With HSE, we obtain for rhombohedral Cs2HI [R-3m] a computed direct gap E_g^dir of 4.03 eV, a computed band gap in the presence of spin-orbit coupling of 3.95 eV and a computed direct gap E_g,dir with spin-orbit coupling included of 3.99 eV.

With HSE, we obtain for monoclinic Tl2USbTe4 [P2/m] a computed direct gap E_g^dir of 0.75 eV.

Calculations on monoclinic strontium pyroarsenate [C2/m] with HSE yield a computed direct gap E_g^dir of 5.61 eV and a computed band gap in the presence of spin-orbit coupling of 5.54 eV.

With r²SCAN, we obtain for trigonal BaTi(PO4)2 [P-3m1] a computed direct gap E_g^dir of 2.83 eV.

With HSE, we obtain for monoclinic alumina [C2/c] a computed direct gap E_g^dir of 6.54 eV and a computed band gap in the presence of spin-orbit coupling of 6.54 eV. In the lab, Al2O3 (phase not stated) shows a band gap of 8.8 eV (approximate). In the lab, Al2O3 (α (sapphire), R-3c) shows a band gap of 8.8 eV.

With HSE, we obtain for monoclinic Y5Nb2O12 [C2/m] a computed direct gap E_g^dir of 1.73 eV.

Calculations on cubic K2NpHfO6 [Fm-3m] with HSE yield a computed direct gap E_g^dir of 3.73 eV.

Calculations on monoclinic Si2TeSe3 [Cm] with HSE yield a computed direct gap E_g^dir of 2.21 eV, a computed band gap in the presence of spin-orbit coupling of 2.06 eV and a computed direct gap E_g,dir with spin-orbit coupling included of 2.21 eV.

Calculations on orthorhombic C17H12Mn2O5 [Pmn2_1] with HSE yield a computed direct gap E_g^dir of 3.21 eV and a computed band gap in the presence of spin-orbit coupling of 3.20 eV.

Calculations on Ba4PaRu3O12 [Cm] with r²SCAN yield a computed direct gap E_g^dir of 0.33 eV and a computed band gap in the presence of spin-orbit coupling of 0.22 eV.

With HSE, we obtain for orthorhombic Ag2SiTe3 [Cmc2_1] a computed direct gap E_g^dir of 1.35 eV, a computed band gap in the presence of spin-orbit coupling of 1.13 eV and a computed direct gap E_g,dir with spin-orbit coupling included of 1.13 eV.

Calculations on monoclinic NaCaGeO3(OH) [P2_1] with HSE yield a computed direct gap E_g^dir of 5.64 eV and a computed band gap in the presence of spin-orbit coupling of 5.64 eV.

With HSE, we obtain for monoclinic beryllium phosphate [C2/c] a computed direct gap E_g^dir of 8.73 eV and a computed band gap in the presence of spin-orbit coupling of 8.60 eV.

Calculations on C10H10N4O [P-1] with HSE yield a computed direct gap E_g^dir of 3.84 eV and a computed band gap in the presence of spin-orbit coupling of 3.84 eV.

Calculations on orthorhombic LaNpF6 [Imm2] with HSE yield a computed direct gap E_g^dir of 4.12 eV.

With HSE, we obtain for tetragonal silver tungsten sulfide [I-42m] a computed direct gap E_g^dir of 2.49 eV, a computed band gap in the presence of spin-orbit coupling of 2.07 eV and a computed direct gap E_g,dir with spin-orbit coupling included of 2.42 eV.

With HSE, we obtain for cubic thallium hexachlorostannate [Fm-3m] a computed direct gap E_g^dir of 3.69 eV, a computed band gap in the presence of spin-orbit coupling of 3.46 eV and a computed direct gap E_g,dir with spin-orbit coupling included of 3.67 eV.

With HSE, we obtain for monoclinic Li4MnCr3(PO4)4 [Pm] a computed direct gap E_g^dir of 3.49 eV.

Calculations on VClF [C2/m] with HSE yield a computed direct gap E_g^dir of 4.35 eV.

Calculations on monoclinic K3Sm2ErTe6 [C2/m] with HSE (remark: 4f levels left out) yield a computed direct gap E_g^dir of 2.53 eV, a computed band gap in the presence of spin-orbit coupling of 1.58 eV and a computed direct gap E_g,dir with spin-orbit coupling included of 2.40 eV.

With HSE, we obtain for monoclinic Li2Cr3WO8 [Cc] a computed direct gap E_g^dir of 1.54 eV.

With r²SCAN+rVV10, we obtain for monoclinic RbNbSBr4 [C2] a computed direct gap E_g^dir of 1.99 eV.

With r²SCAN+rVV10, we obtain for monoclinic ZrSn2F8 [C2/m] a computed direct gap E_g^dir of 4.21 eV and a computed band gap in the presence of spin-orbit coupling of 4.12 eV.

Calculations on rhombohedral Ba4NiO6 [R-3c] with HSE yield a computed direct gap E_g^dir of 2.51 eV and a computed band gap in the presence of spin-orbit coupling of 2.50 eV.

Calculations on RbLiUCl5 [C2/c] with r²SCAN+U yield a computed direct gap E_g^dir of 2.46 eV and a computed band gap in the presence of spin-orbit coupling of 2.18 eV.

With HSE, we obtain for tetragonal CaPd2F11 [I4/mcm] a computed direct gap E_g^dir of 0.20 eV.

With HSE, we obtain for trigonal AgNb(AsO4)2 [P-3m1] a computed direct gap E_g^dir of 4.08 eV and a computed band gap in the presence of spin-orbit coupling of 3.81 eV.

Calculations on monoclinic Sm2YIn3Te6 [C2/m] with HSE (remark: 4f levels left out) yield a computed direct gap E_g^dir of 1.04 eV.

Calculations on magnetoplumbite-type strontium hexaaluminate with HSE yield a computed direct gap E_g^dir of 6.55 eV and a computed band gap in the presence of spin-orbit coupling of 6.55 eV. Experiment gives it a band gap of 7.6 eV (magnetoplumbite, approximate).

With HSE, we obtain for monoclinic LaAcInN3 [P2_1/m] a computed direct gap E_g^dir of 1.81 eV, a computed band gap in the presence of spin-orbit coupling of 1.76 eV and a computed direct gap E_g,dir with spin-orbit coupling included of 1.81 eV.

With HSE, we obtain for Rb3Cu2HgF9 [P-3m1] a computed direct gap E_g^dir of 3.03 eV.

With r²SCAN+rVV10, we obtain for monoclinic Rb2BaMgBr6 [P2_1/c] a computed direct gap E_g^dir of 5.09 eV.